* ordered PtSe1.5Te0.25S0.25 [#8]: rev-vdW-DF2 average bond length from Te to its 3 closest atoms 2.655 Å, average bond length from S to its 3 closest atoms 2.443 Å
* ordered ScInTe0.75Se1.25 [#8]: r²SCAN average bond length from Te to its 3 closest atoms 2.966 Å, average bond length from Se to its 3 closest atoms 2.716 Å
* Nb2TeSe5 [Pm]: r²SCAN+D3(BJ) average bond length from Te to its 3 closest atoms 2.749 Å, average bond length from Se to its 3 closest atoms 2.668 Å
* KScTeS [#12]: r²SCAN average bond length from Te to its 3 closest atoms 2.952 Å
* SnPt2STe5 [#8]: r²SCAN+D3(BJ) average bond length from Te to its 3 closest atoms 2.788 Å
* Pt5PdTe12 [#12]: r²SCAN+D3(BJ) average bond length from Te to its 3 closest atoms 2.691 Å
* ordered Sc2Se1.5Te0.75S0.75 [#10]: HSE06+D3 average bond length from Te to its 3 closest atoms 2.846 Å, average bond length from S to its 3 closest atoms 2.591 Å
* HfZrTiTe3Se3 [Cm]: r²SCAN+D3(BJ) average bond length from Te to its 3 closest atoms 2.845 Å, average bond length from Se to its 3 closest atoms 2.643 Å
* ordered Bi2S0.5Te2Se0.5 [#8]: HSE06+D3 average bond length from Te to its 3 closest atoms 3.071 Å, average bond length from Se to its 3 closest atoms 3.081 Å
* Nb3Te2Se4 [P1]: r²SCAN+D3(BJ) average bond length from Te to its 3 closest atoms 2.798 Å
* Mo4S2Te3Se3 [Pm]: r²SCAN+rVV10 average bond length from Te to its 3 closest atoms 2.707 Å, average bond length from Se to its 3 closest atoms 2.540 Å
* ordered MoS0.5Te1.5 [#6]: r²SCAN+rVV10 average bond length from Te to its 3 closest atoms 2.786 Å
* Hf2PtSe4Te2 [#8]: HSE06+D3 average bond length from Te to its 3 closest atoms 2.854 Å
* Sn2Ge4Te3S3 [Pm]: PBEsol average bond length from Te to its 3 closest atoms 2.817 Å, average bond length from S to its 3 closest atoms 2.508 Å
* Ni2CuTe2S4 [Cm]: r²SCAN+D3(BJ) average bond length from Te to its 3 closest atoms 2.541 Å, average bond length from S to its 3 closest atoms 2.333 Å
* Sb2TeSe2 [#12]: r²SCAN+D3(BJ) average bond length from Te to its 3 closest atoms 2.974 Å, average bond length from Se to its 3 closest atoms 2.876 Å